## gaseous La(NH2)(NEtMe)2⁻, doublet, anion of: amidobis(ethylmethylamido)lanthanum
ωB97X-D3(BJ) results
shortest centre–ligand La–N bond distance: 2.343 angstrom
longest La(center)–N(ligand) distance: 2.354 angstrom
minimum bond angle θ(N–La–N): 103 °
∠(N–La–N)_max: 113 °